Q: What does r2SCAN+rVV10 give for Rb2S2 (space group P-62m) (at 300 K)?
A: The frequency at which the normalised accumulated lattice thermal conductivity for 100 nm crystallites reaches 50% is 35 cm^-1 and the frequency at which the normalised accumulated lattice thermal conductivity for 100 nm crystallites reaches 90% is 70 cm^-1.

Q: What does r2SCAN+U give for SrLaCoO4 (space group I4mm) (at 600 K)?
A: The frequency at which the normalised accumulated lattice thermal conductivity for 100 nm crystallites reaches 50% is 91 cm^-1 and the frequency at which the normalised accumulated lattice thermal conductivity for 100 nm crystallites reaches 90% is 371 cm^-1.

Q: What does r2SCAN give for CuMg30AlO32 (space group P4/mmm) (at 600 K)?
A: The frequency at which the normalised accumulated lattice thermal conductivity for 100 nm crystallites reaches 50% is 178 cm^-1 and the frequency at which the normalised accumulated lattice thermal conductivity for 100 nm crystallites reaches 90% is 407 cm^-1.

Task: estimate the r2SCAN+U result for Fe(SeO3)F (space group P21/c) (at 300 K).
Answer: frequency at which the normalised accumulated lattice thermal conductivity for 100 nm crystallites reaches 50% 68 cm^-1 and frequency at which the normalised accumulated lattice thermal conductivity for 100 nm crystallites reaches 90% 232 cm^-1

Q: What does r2SCAN+rVV10 give for antifluorite K2S (at 300 K)?
A: The frequency at which the normalised accumulated lattice thermal conductivity for 100 nm crystallites reaches 50% is 70 cm^-1 and the frequency at which the normalised accumulated lattice thermal conductivity for 100 nm crystallites reaches 90% is 131 cm^-1.

Task: estimate the r2SCAN result for HoSF (space group P4/nmm) (at 600 K).
Answer: frequency at which the normalised accumulated lattice thermal conductivity for 100 nm crystallites reaches 50% 78 cm^-1 and frequency at which the normalised accumulated lattice thermal conductivity for 100 nm crystallites reaches 90% 256 cm^-1

Task: estimate the r2SCAN result for CuBSeS (space group I2_12_12_1) (at 300 K).
Answer: frequency at which the normalised accumulated lattice thermal conductivity for 100 nm crystallites reaches 50% 63 cm^-1 and frequency at which the normalised accumulated lattice thermal conductivity for 100 nm crystallites reaches 90% 161 cm^-1

Q: What does r2SCAN give for SrMg2V2O8 (space group I4_1cd) (at 300 K)?
A: The frequency at which the normalised accumulated lattice thermal conductivity for 100 nm crystallites reaches 50% is 63 cm^-1 and the frequency at which the normalised accumulated lattice thermal conductivity for 100 nm crystallites reaches 90% is 319 cm^-1.

Task: estimate the r2SCAN result for Zn2SnO4 (space group Cmmm) (at 300 K).
Answer: frequency at which the normalised accumulated lattice thermal conductivity for 100 nm crystallites reaches 50% 97 cm^-1 and frequency at which the normalised accumulated lattice thermal conductivity for 100 nm crystallites reaches 90% 253 cm^-1

Task: estimate the r2SCAN+U result for ZnCoSi2O6 (space group C2/c) (at 300 K).
Answer: frequency at which the normalised accumulated lattice thermal conductivity for 100 nm crystallites reaches 50% 88 cm^-1 and frequency at which the normalised accumulated lattice thermal conductivity for 100 nm crystallites reaches 90% 337 cm^-1

Q: What does r2SCAN+rVV10 give for Ba4SeS3 (space group P2/m) (at 600 K)?
A: The frequency at which the normalised accumulated lattice thermal conductivity for 100 nm crystallites reaches 50% is 54 cm^-1 and the frequency at which the normalised accumulated lattice thermal conductivity for 100 nm crystallites reaches 90% is 106 cm^-1.

Q: What does r2SCAN give for GaAl4P5 (space group Imm2) (at 600 K)?
A: The frequency at which the normalised accumulated lattice thermal conductivity for 100 nm crystallites reaches 50% is 115 cm^-1 and the frequency at which the normalised accumulated lattice thermal conductivity for 100 nm crystallites reaches 90% is 228 cm^-1.